WC predicts that monoclinic WRu3O8 [#10] (+4.5% biaxial strain in the (001) plane) (remark: doubtful: the average over energy may be far from the value at the Fermi level itself, and can even change the other way) has a density of states within about 0.4 eV of the Fermi energy of 0.656 states/eV per atom. GGA-PBE gives orthorhombic WTa3O8 [#47] (+0.8% uniaxial strain along [100]) a cell volume per atom of 11.9 A^3/atom. PET-OMat-S (machine-learned potential) gives tetragonal ordered EuSe0.5Te0.5 [#123] (remark: without LO-TO splitting) a highest phonon wavenumber at q = 0 (without LO–TO splitting) of 136 cm-1. rev-vdW-DF2 predicts that Fe2AsBr [P-6m2] has a calculated VBM–CBM gap of 0.00 eV. LDA predicts that monoclinic Al3B3N4P2 [#8] has a density of states within about 0.4 eV of the Fermi energy of 0.110 states/eV per atom. GGA-PBE predicts that a sheet of CuSnO2 (+1% uniaxial strain along a shortest lattice vector) (remark: doubtful) has a density of states within about 0.2 eV of the Fermi energy of 0.227 states/eV per atom. LDA gives monoclinic MgCdZn2O4 [#6] a hole conductivity effective mass (directional harmonic mean) of 0.419 m_0. PET-MAD-S 1.6 (machine-learned potential) predicts that orthorhombic RuSe2 [#58] has a modulus of rigidity (Hill average) of 91.03 GPa, a Young's modulus (Voigt–Reuss–Hill average) of 223.2 GPa, a ν (Hill average) of 0.226, a longitudinal sound velocity vl (polycrystalline) of 5.745 km/s, a polycrystalline transverse sound velocity of 3.419 km/s and a Debye temperature ΘD from the average sound velocity of 426.8 K.